Simulation summary

Formula	Symmetry	Case	Functional	Result
La-Ag-Al compound LaAg$_{4}$Al$_{2}$	I4/mmm, tetragonal	-	GGA-PBEsol	density of states within about 0.2 eV of the Fermi level 0.413 states/eV per atom; shear modulus (Hill average) 34.66 GPa; Young's modulus (Hill average) 93.07 GPa; elastic constant C11 158.2 GPa; elastic constant C12 83.54 GPa; elastic constant C13 53.06 GPa
tantalum niobium germanide (TaNbGe)	Fmmm, orthorhombic	-	r2SCAN+SOC	density of states within about 0.2 eV of the Fermi level 0.561 states/eV per atom
B31 nickel monosilicide	-	+2% (100) biaxial strain	HSE03	density of states within about 0.2 eV of the Fermi level 0.223 states/eV per atom; mean in-plane stress, positive in tension 3.994 GPa
Zr2Bi	I4/mmm	-	WC	density of states within about 0.2 eV of the Fermi level 0.828 states/eV per atom
Mo4N3	R-3m	-	rev-vdW-DF2	density of states within about 0.2 eV of the Fermi level 0.615 states/eV per atom
D019 WCo$_{3}$	P6$_{3}$/mmc, hexagonal	-3% strain along [0001], no Poisson relaxation	DFT-LDA	density of states within about 0.2 eV of the Fermi level 0.995 states/eV per atom; largest spin moment on one atom 0.000 μB
Ti-Ru-Ni-Al compound TiRuNiAl	P4mm, tetragonal	-	vdW-DF-cx	density of states within about 0.2 eV of the Fermi level 0.376 states/eV per atom; mean Fermi velocity 3.670 10⁵ m/s
Ga$_{3}$AlNAs$_{3}$	Amm2, orthorhombic	-	SCAN	density of states within about 0.2 eV of the Fermi level 0.089 states/eV per atom
Ta3In	Pm-3n	at 6 GPa	r2SCAN+SOC	density of states within about 0.2 eV of the Fermi level 1.372 states/eV per atom
trigonal As2EuMg2	P-3m1	(0001) in-plane biaxial strain of -1.5%	GGA-PBEsol	density of states within about 0.2 eV of the Fermi level 1.045 states/eV per atom; spin polarisation near the Fermi level 98.67 %; largest spin moment on one atom 6.811 μB; energy relative to the unstrained cell 4.087 meV/atom; mean in-plane stress, positive in tension -1.900 GPa
Mg-Sc-Ni compound Mg$_{2}$ScNi$_{3}$	P4/mmm, tetragonal	-	SG4	density of states within about 0.2 eV of the Fermi level 0.606 states/eV per atom
Ta-Rh-Ru-Cu compound TaRhRuCu	F-43m, cubic	-	AM05	density of states within about 0.2 eV of the Fermi level 1.087 states/eV per atom; mean Fermi velocity 2.690 10⁵ m/s
W-Ga compound WGa$_{2}$	Cmcm, orthorhombic	in the WAl$_{2}$ lattice	HSE	density of states within about 0.2 eV of the Fermi level 0.156 states/eV per atom
Au-In compound AuIn$_{2}$	P4/mmm, tetragonal	-	AM05	density of states within about 0.2 eV of the Fermi level 0.335 states/eV per atom
W$_{2}$TiSi$_{2}$C$_{5}$	R3m, rhombohedral	+3% strain along [0001], no Poisson relaxation	MS1	density of states within about 0.2 eV of the Fermi level 0.333 states/eV per atom
Cd3IrAu2	P4/mmm	on the lattice of Mg3IrAu2	r²SCAN	density of states within about 0.2 eV of the Fermi level 0.244 states/eV per atom; Drude plasma energy (mean over directions) 6.365 eV; Drude plasma energy (in the basal plane) 6.531 eV; Drude plasma energy (along c) 6.021 eV; resistivity times mean free path, ρλ (mean over directions) 12.91 10⁻¹⁶ Ω m²; resistivity times mean free path, ρλ (in the basal plane) 11.98 10⁻¹⁶ Ω m²
W-Cu compound WCu$_{2}$	I4/mmm, tetragonal	in the TaCu$_{2}$ lattice	BEEF-vdW	density of states within about 0.2 eV of the Fermi level 0.589 states/eV per atom; mean Fermi velocity 4.993 10⁵ m/s
lanthanum scandium indium nitride (LaSc$_{2}$InN$_{4}$)	Pmmm, orthorhombic	in the YSc$_{2}$InN$_{4}$ lattice	GGA-PBEsol	density of states within about 0.2 eV of the Fermi level 0.133 states/eV per atom
Ta-Rh compound TaRh	P4/nmm, tetragonal	-	SCAN	density of states within about 0.2 eV of the Fermi level 0.755 states/eV per atom; mean Fermi velocity 3.706 10⁵ m/s
L12 Pt$_{3}$Cd	-	-	HISS	density of states within about 0.2 eV of the Fermi level 0.727 states/eV per atom
europium cobalt germanide (EuCo$_{2}$Ge$_{2}$)	I4/mmm, tetragonal	-	PBEsol+U	density of states within about 0.2 eV of the Fermi level 0.524 states/eV per atom; spin polarisation near the Fermi level 16.79 %; largest spin moment on one atom 6.698 μB
Ni-Bi compound NiBi$_{2}$	C2/m, monoclinic	P = 1 GPa	SG4	density of states within about 0.2 eV of the Fermi level 0.442 states/eV per atom
ZnZr2N	R-3m	-	DFT-LDA	density of states within about 0.2 eV of the Fermi level 0.586 states/eV per atom; mean Fermi velocity 3.413 10⁵ m/s
gold indium tin antimonide (Au$_{2}$InSnSb$_{2}$)	R3m, rhombohedral	-	rev-vdW-DF2	density of states within about 0.2 eV of the Fermi level 0.467 states/eV per atom
copper silicide (Cu$_{2}$Si)	P4/nmm, tetragonal	in the Ni$_{2}$Si lattice	DFT-LDA	density of states within about 0.2 eV of the Fermi level 0.277 states/eV per atom
Cu-In compound CuIn	P6/mmm, hexagonal	-	r²SCAN	density of states within about 0.2 eV of the Fermi level 0.316 states/eV per atom; Drude plasma energy (mean over directions) 6.510 eV; Drude plasma energy (in the basal plane) 6.210 eV; Drude plasma energy (along c) 7.070 eV; resistivity times mean free path, ρλ (mean over directions) 11.87 10⁻¹⁶ Ω m²; resistivity times mean free path, ρλ (in the basal plane) 12.67 10⁻¹⁶ Ω m²
Cr-Rh compound Cr$_{2}$Rh	Fd-3m, cubic	-	HSE	density of states within about 0.2 eV of the Fermi level 0.416 states/eV per atom; shear modulus (Hill average) 142.0 GPa; Young's modulus (Hill average) 365.5 GPa; elastic constant C11 435.4 GPa; elastic constant C12 210.8 GPa; elastic constant C44 166.2 GPa
hafnium zirconium arsenide (Hf$_{2}$Zr$_{2}$As)	P-3m1, trigonal	-	BLYP	density of states within about 0.2 eV of the Fermi level 0.907 states/eV per atom
Nb-Pt compound Nb$_{2}$Pt	P4/nmm, tetragonal	-	GGA-PBEsol	density of states within about 0.2 eV of the Fermi level 0.801 states/eV per atom; shear modulus (Hill average) 62.76 GPa; Young's modulus (Hill average) 171.7 GPa; elastic constant C11 279.9 GPa; elastic constant C12 198.0 GPa; elastic constant C13 160.2 GPa
Y3NiZn2Al3	P-62m	-	r²SCAN	density of states within about 0.2 eV of the Fermi level 0.597 states/eV per atom
Ga$_{4}$N$_{3}$As	P3m1, trigonal	-	r²SCAN	density of states within about 0.2 eV of the Fermi level 0.094 states/eV per atom
B19 WIr	-	+0.8% (001) biaxial strain	GGA-PBEsol	density of states within about 0.2 eV of the Fermi level 0.604 states/eV per atom; mean Fermi velocity 5.894 10⁵ m/s; energy relative to the unstrained cell 4.189 meV/atom; mean in-plane stress, positive in tension 5.888 GPa